{"compound": "BaPdO₃(101̄0)", "space_group": "P6₃mc", "system": "4.9 Å thick layer", "method": "r²SCAN+D3(BJ)", "surface energy σ [J/m²]": 0.71}
{"compound": "Ca₂Mg₃Ir(101̄0)", "space_group": "P6₃/mmc", "system": "10.2 Å thick layer", "method": "PET-OMat-S (machine-learned potential)", "surface energy σ [J/m²]": 0.56}
{"compound": "FePt3Ga", "space_group": "C2/c", "system": "(100) surface, 4.4 Å film", "method": "PBEsol", "surface energy σ [J/m²]": 1.66}
{"compound": "CeTiGe(1 0 0)", "space_group": "P4/nmm", "system": "10.0 Å thick layer", "method": "CHGNet 0.3.0 (machine-learned potential)", "surface energy σ [J/m²]": 1.04}
{"compound": "lithium azide (LiN3)", "space_group": "C2/m", "system": "(010) surface, 11.5 Å film", "method": "HSE06", "surface energy σ [J/m²]": 0.15}
{"compound": "TiTa₂(1 1 0)", "space_group": "I4/mmm", "system": "11.6 Å thick layer", "method": "PBEsol", "surface energy σ [J/m²]": 2.33}
{"compound": "TaNbInC(112̄0)", "space_group": "P6̄m2", "system": "4.7 Å thick layer", "method": "PBEsol", "surface energy σ [J/m²]": 2.46}
{"compound": "LiFeAl₂O₆(0 1 0)", "space_group": "C2/m", "system": "8.4 Å thick layer", "method": "HISS", "remark": "not the ground state; doubtful: it includes the strain energy of another functional's geometry", "surface energy σ [J/m²]": 1.49}
{"compound": "TaRuCu₂(1 0 0)", "space_group": "I4/mmm", "system": "9.1 Å thick layer", "method": "r²SCAN+SOC", "surface energy σ [J/m²]": 2.62}
{"compound": "TiNiSi-type MnCoGe(0 0 1)", "system": "10.5 Å thick layer", "method": "PBEsol", "surface energy σ [J/m²]": 2.38}
{"compound": "CsSnFBr₂(0 1 0)", "space_group": "P2₁/m", "system": "6.6 Å thick layer", "method": "PET-MAD-S 1.6 (machine-learned potential)", "surface energy σ [J/m²]": 0.22}
{"compound": "Ge₃SSeTe(0 1 0)", "space_group": "Cm", "system": "7.9 Å thick layer", "method": "LDA", "remark": "doubtful: it includes the strain energy of another functional's geometry", "surface energy σ [J/m²]": 0.41}
{"compound": "Cr₂ZnC(112̄0)", "space_group": "R3̄m", "system": "4.2 Å thick layer", "method": "r2SCAN", "surface energy σ [J/m²]": 1.88}
{"compound": "VPt(1 0 1)", "space_group": "P4/mmm", "system": "19.8 Å thick layer", "method": "r2SCAN", "surface energy σ [J/m²]": 2.40}
{"compound": "Pb2SeTe", "space_group": "Pmn21", "system": "(100) surface, 11.1 Å film", "method": "LDA", "remark": "doubtful: it includes the strain energy of another functional's geometry", "surface energy σ [J/m²]": 0.45}
{"compound": "MgNiP(1 0 0)", "space_group": "P4/nmm", "system": "7.5 Å thick layer", "method": "MACE-MPA-0 (machine-learned potential)", "surface energy σ [J/m²]": 0.95}